compound; system; functional; remark; result
surface step Al(CH3)3Cl* + RuCl3* → Al(CH3)2Cl* + Ru(CH3)Cl3* on the aluminum-terminated (100) face of RuAl; -; RPBE//rev-vdW-DF2; "this method puts whole depositions too far uphill; an adsorbate has partly split; a bond is so stretched that an adsorbate may be little more than its pieces"; ΔE_rxn (species adsorbed separately) -0.41 eV
adsorbate-free W(100); one impact of a neutral 15 eV He atom, normally incident, aimed 1.21 Å from one top-layer W atom and 1.58 Å from another, substrate temperature 0 K, depths relative to the highest substrate atom, negative above it; r²SCAN molecular dynamics; one trajectory, not a mean; "potential energy change ΔV at 18.2 fs along the trajectory 8.93 eV; potential energy change ΔV at 22.2 fs along the trajectory 12.71 eV; potential energy change ΔV at 28.8 fs along the trajectory 8.28 eV; potential energy change ΔV at 38.3 fs along the trajectory 4.87 eV; potential energy change ΔV at 44.7 fs along the trajectory 1.99 eV; potential energy change ΔV at 50.6 fs along the trajectory 1.72 eV"
scandium-doped ZrO2, monoclinic P21/c polymorph, 12.5% cation-site substitution, 3.12% of O sites vacant as compensation; zero stress, one Zr28Sc4O62 special quasirandom structure (SQS); DFT (PBEsol); not checked against measurements; mean high-frequency relative permittivity 5.17
clean amorphous InGaZnO4 surface; etch step CHF3(g) → CHF2 (on 1 O) + F (on 1 Ga) (CHF3 breaking its C-F bond), A = 1.16 nm² per surface cell; ωB97M-V//r²SCAN+rVV10; "not checked against measurements; one patch of a glass that a learned potential made"; "E_ads before reaction (negative = bound) -0.74 eV; reaction energy relative to the separated reactants -1.97 eV"
CH3NCH(a) → CH3N(a) + CH(a) at the Si-terminated NbSi2(10-12) surface; -; rev-vdW-DF2; not checked against measurements; ΔE_rxn (species adsorbed separately) -1.03 eV
aqueous [B(C4H4O6)(OH)]; "trigonal planar, singlet, ligand bound by 2 alcohol O, protonated at carboxyl O ×2; ligand, in any protonation state: L-tartrate"; B3LYP-D4/C-PCM with no outer waters; -; harmonic frequency of the highest-energy normal mode 3802 cm-1
dissociation of adsorbed OC(O)CFO into adsorbed CFC(O)O and O on Cu(111); -; RPBE//rev-vdW-DF2; not checked against measurements; ΔE_rxn (species adsorbed separately) 2.39 eV
β-Si3N4(0001) substrate with reactive-site densities of 6.0 NH2/nm² and 6.0 NH/nm²; "reaction N-SiH(NMe2)2* + NH3 → N-SiH(NH2)(NMe2)* + HNMe2 (co-reactant's ligand exchange; following N-H* + SiH(NMe2)3 → N-SiH(NMe2)2* + HNMe2; the grafted Si is bonded to one NH of the surface), lateral cell area of 1.50 nm²"; transition-state theory on rev-vdW-DF2//r²SCAN+rVV10; r2SCAN+rVV10 missed its lab check on barriers; "log₁₀ of the rate of crossing the barrier from the gas, per free site, in s⁻¹, at p = 1 Torr and T = 100 °C -15.3; log₁₀ of the rate of crossing the barrier from the gas, per free site, in s⁻¹, at p = 1 Torr and T = 200 °C -11.8; log₁₀ of the rate of crossing the barrier from the gas, per free site, in s⁻¹, at p = 1 Torr and T = 300 °C -9.5; log₁₀ of the rate of crossing the barrier from the gas, per free site, in s⁻¹, at p = 1 Torr and T = 400 °C -7.8; log k (base 10, s⁻¹) referenced to the adsorbed state, T = 100 °C -9.3; log k (base 10, s⁻¹) referenced to the adsorbed state, T = 200 °C -5.0"